First-principles data

DFT (r2SCAN) predicts that Ga2Al2GeO8 (space group C2/m) has a shear modulus of 92.1 GPa, an E of 237 GPa, a ν of 0.29, a mass density of 4.81 g/cc, a modulus of hydrostatic compression of 177 GPa and a universal anisotropy factor AU of 0.60.

DFT (r2SCAN) predicts that monoclinic Fr2TeO2F4 (space group C2/m, monoclinic) has a shear modulus of 9.9 GPa, an E of 25.9 GPa, a ν of 0.31, a mass density of 6.12 g/cc, a modulus of hydrostatic compression of 21.2 GPa and a universal anisotropy factor AU of 1.1.

DFT (r2SCAN) predicts that Nb2FeRuSb2 (space group Pm) has a shear modulus of 78.7 GPa, an E of 206 GPa, a ν of 0.31, a mass density of 8.80 g/cc, a modulus of hydrostatic compression of 179 GPa and a universal anisotropy factor AU of 0.10.

DFT (r2SCAN) gives hexagonal BaAuSn (space group P-6m2, hexagonal) a shear modulus of 17.3 GPa, an E of 45.6 GPa, a ν of 0.32, a mass density of 8.01 g/cc, a modulus of hydrostatic compression of 33.4 GPa and a universal anisotropy factor AU of 2.4.

r²SCAN+U predicts that tetragonal SrLaNiO4 (space group I4mm, tetragonal) has a shear modulus of 77.2 GPa, an E of 197 GPa, a ν of 0.28, a mass density of 6.37 g/cc, a modulus of hydrostatic compression of 146 GPa and a universal anisotropy factor AU of 0.11.

DFT (r2SCAN) gives tetragonal Ti4NbPt5 (space group P4/mmm, tetragonal) a shear modulus of 102 GPa, an E of 265 GPa, a ν of 0.30, a mass density of 13.5 g/cc, a modulus of hydrostatic compression of 218 GPa and a universal anisotropy factor AU of 0.86.

DFT (r2SCAN) predicts that tetragonal La2ZnN2 (space group I4/mmm, tetragonal) has a shear modulus of 63.1 GPa, an E of 158 GPa, a ν of 0.25, a mass density of 6.83 g/cc, a modulus of hydrostatic compression of 106 GPa and a universal anisotropy factor AU of 0.14.

DFT (r2SCAN) gives monoclinic Mg8CuAu2 (space group C2/m, monoclinic) a shear modulus of 29.0 GPa, an E of 74.5 GPa, a ν of 0.29, a mass density of 5.12 g/cc, a modulus of hydrostatic compression of 57.3 GPa and a universal anisotropy factor AU of 0.62.